We ran PET-MAD-S 1.6 (machine-learned potential) on Cs3H2F (P-3m1) and found that its shear modulus (Hill average) is 8.42 GPa, its Young's modulus (Hill average) is 20.72 GPa, its elastic constant C11 is 23.31 GPa, its elastic constant C12 is 6.01 GPa, its elastic constant C13 is 9.27 GPa and its elastic constant C33 is 19.56 GPa.
When RuPt (P4/mmm) is calculated with PET-OMAD-S (machine-learned potential), the shear modulus (Hill average) is 162.6 GPa, the Young's modulus (Hill average) is 413.3 GPa, the highest zone-centre vibration of the computed cell is 206.4 cm⁻¹, the energy of mixing from Pt and Ru in the Fm-3m structure is 23.59 meV/atom, the Poisson's ratio (Hill average) is 0.271 and the longitudinal speed of sound in a polycrystal is 5.454 km/s.
We ran DFT-PBEsol on In₃P₂As (P6₃mc) and found that its shear modulus (Hill average) is 29.76 GPa, its Young's modulus (Hill average) is 77.10 GPa, its elastic constant C11 is 105.9 GPa, its elastic constant C12 is 46.21 GPa and its elastic constant C13 is 34.26 GPa.
We ran PET-OMat-S (machine-learned potential) on Sr₅AsP₇ (Cm) and found that its shear modulus (Hill average) is 28.44 GPa, its Young's modulus (Hill average) is 69.86 GPa, its Poisson's ratio (Hill average) is 0.228, its longitudinal speed of sound in a polycrystal is 4.794 km/s, its transverse speed of sound in a polycrystal is 2.845 km/s and its elastic Debye temperature is 314.5 K.
We ran PET-OMat-S (machine-learned potential) on ordered AlAs₀.₅P₀.₅ (R3m) and found that its shear modulus (Hill average) is 42.48 GPa, its Young's modulus (Hill average) is 107.0 GPa, its elastic constant C11 is 138.1 GPa, its elastic constant C12 is 46.22 GPa, its elastic constant C13 is 37.01 GPa and its elastic constant C33 is 149.5 GPa.
We ran PET-MAD-S 1.6 (machine-learned potential) on ZnCd2Al2Te6 (P1) and found that its shear modulus (Hill average) is 15.92 GPa, its Young's modulus (Hill average) is 40.71 GPa, its Poisson's ratio (Hill average) is 0.279, its longitudinal speed of sound in a polycrystal is 3.194 km/s, its transverse speed of sound in a polycrystal is 1.768 km/s and its elastic Debye temperature is 183.0 K.
We ran PET-OMat-S (machine-learned potential) on NiCN2 (R-3m) and found that its shear modulus (Hill average) is 50.09 GPa, its Young's modulus (Hill average) is 134.5 GPa, its elastic constant C11 is 185.8 GPa, its elastic constant C12 is 74.56 GPa, its elastic constant C13 is 112.0 GPa and its elastic constant C33 is 441.9 GPa.
When LiSr2NSe (P4/mmm) is calculated with DFT-PBEsol, the shear modulus (Hill average) is 39.93 GPa, the Young's modulus (Hill average) is 96.35 GPa, the elastic constant C11 is 130.8 GPa, the elastic constant C12 is 28.50 GPa, the elastic constant C13 is 20.03 GPa and the elastic constant C33 is 99.62 GPa.
When SrWF₆ (P312) is calculated with BEEF-vdW, the shear modulus (Hill average) is 10.72 GPa, the Young's modulus (Hill average) is 28.60 GPa, the elastic constant C11 is 32.59 GPa, the elastic constant C12 is 20.34 GPa, the elastic constant C13 is 27.39 GPa and the elastic constant C33 is 61.88 GPa.
When Hg2ZnSeTe2 (Cm) is calculated with DFT-PBEsol, the shear modulus (Hill average) is 17.08 GPa, the Young's modulus (Hill average) is 45.76 GPa, the Poisson's ratio (Hill average) is 0.340, the longitudinal speed of sound in a polycrystal is 3.095 km/s, the transverse speed of sound in a polycrystal is 1.525 km/s and the elastic Debye temperature is 163.7 K.
We ran DFT-r2SCAN on K₃BiSe₄ (Cmmm) and found that its shear modulus (Hill average) is 11.41 GPa, its Young's modulus (Hill average) is 29.51 GPa, its Poisson's ratio (Hill average) is 0.294, its longitudinal speed of sound in a polycrystal is 3.057 km/s, its transverse speed of sound in a polycrystal is 1.652 km/s and its elastic Debye temperature is 173.1 K.
We ran PET-OMat-S (machine-learned potential) on MgCdSSe (P6₃mc) and found that its shear modulus (Hill average) is 16.72 GPa, its Young's modulus (Hill average) is 44.94 GPa, its elastic constant C11 is 71.07 GPa, its elastic constant C12 is 39.71 GPa, its elastic constant C13 is 32.38 GPa and its elastic constant C33 is 81.97 GPa.